DFT results

## aqueous species AuCl(H2O)3²⁺, singlet with a square-planar ligand arrangement
ωB97M-V/SMD//B3LYP-D4 with no outer waters results
Au–Cl Wiberg bond index: 0.65
smallest Au–O(water) Wiberg bond index (WBI): 0.28
greatest Au–Ow Wiberg index among the water ligands: 0.40